According to DFT-r2SCAN, the hydrogen interstitial in zircon-type ZrSiO<sub>4</sub> (net charge +1 e) (remark: such values missed their lab check) has an initial-state O 1s binding-energy shift from the perfect crystal (one atom 1.0 Å from the defect's centre) of 2.28 eV, an initial-state O 1s binding-energy shift from the perfect crystal (one atom 1.9 Å from the defect's centre) of 0.54 eV, an initial-state O 1s binding-energy shift from the perfect crystal (one atom 2.3 Å from the defect's centre) of 0.37 eV, an initial-state O 1s binding-energy shift from the perfect crystal (mean over 2 atoms 2.4 Å from the defect's centre) of 0.30 eV, an initial-state O 1s binding-energy shift from the perfect crystal (one atom 2.5 Å from the defect's centre) of 0.43 eV and an initial-state O 1s binding-energy shift from the perfect crystal (one atom 2.9 Å from the defect's centre, the lower in value of 2 sorts there) of 0.33 eV.
At the r2SCAN + dilute-defect thermodynamics with r2SCAN vibrations level, a native silicon interstitial in pentatungsten trisilicide (W<sub>5</sub>Si<sub>3</sub>) [I4/mcm] (non-split, open-site interstitial, lowest E<sub>f</sub> of those found) (remark: not checked against measurements) shows a log10 of the equilibrium concentration per lattice site at 400 °C (stoichiometric crystal) of -36.6, a log10 of the equilibrium concentration per lattice site at 400 °C (0.2 at.% excess Si) of -32.7 and a log10 of the equilibrium concentration per lattice site at 400 °C (0.2 at.% excess W) of -38.0.
According to r2SCAN-D4//ωB97X-D3(BJ), e + ZnH(NiPr<sub>2</sub>) → H + Zn(NiPr<sub>2</sub>)+ + 2e (dissociative ionization, gas phase) (remark: not checked against measurements; a ground state's spin is unsure) has a thermochemical threshold energy at 0 K of 10.25 eV.
According to rev-vdW-DF2, substitutional Sb at the Al site 4.1 Å below the Al/Co-terminated CoAl(110) surface has a height of Sb above the clean surface's top atoms of -4.08 Å, a displacement of Sb from the lattice site of 0.04 Å, a distance from Sb to the nearest Co of 2.48 Å, a distance from Sb to the nearest Al of 2.90 Å, a Bader charge of Sb of 0.04 e and a largest displacement of a host atom of 0.11 Å.
At the r2SCAN+rVV10 level, a lone Cu adatom at a square-microfaceted A step on Ir(111) shows an energy at the step's foot relative to the terrace of -0.995 eV.
According to HSE06 ΔSCF on r2SCAN+rVV10 geometries, a C atom (in C7H9O2Si; bonded to H and 2 C; one of 5 alike) of the adsorbed product of the step O-SiPh(OMe)2* + H2O → O-SiPh(OH)(OMe)* + MeOH (earlier: SiPh(OMe)3 binds at O-H and loses OMe as MeOH) on α-cristobalite SiO<sub>2</sub>(101) surface with 4.9 single silanol groups per nm² (adsorbed at a surface density of 0.61 × 10¹⁴ per cm²) (remark: not checked against measurements; the product may have lower forms) has a core-level C 1s binding-energy shift (relative to C bonded to H and 2 C in gaseous SiPh(OMe)3, 1.39 and 1.40 Å from its heavy neighbours) of 0.16 eV.
At the transition-state theory on r2SCAN+rVV10 level, the reaction aniline → NHPh* + H* (dissociative adsorption) on bare Ru(0001) (1.01 nm² cell) (remark: this method missed its lab check on barriers) shows a log10 of the rate constant of crossing the barrier in s⁻¹ (from the adsorbed state, 100 °C) of 3.0, a log10 of the rate constant of crossing the barrier in s⁻¹ (from the adsorbed state, 200 °C) of 5.1, a log10 of the rate constant of crossing the barrier in s⁻¹ (from the adsorbed state, 300 °C) of 6.5 and a log10 of the rate constant of crossing the barrier in s⁻¹ (from the adsorbed state, 400 °C) of 7.6.
At the ωB97M-V//PBE0-D3(BJ) level, the gas-phase reaction Ni(Me-amd)2 → Ni(Me-amd)(CH3) + CH3NCNCH3 (Me-amd: N,N'-dimethylacetamidinate) (remark: not checked against measurements; unsure, as CCSD(T) disagrees; a ground state's spin is unsure) shows a reaction enthalpy at 298 K of 234.7 kJ/mol.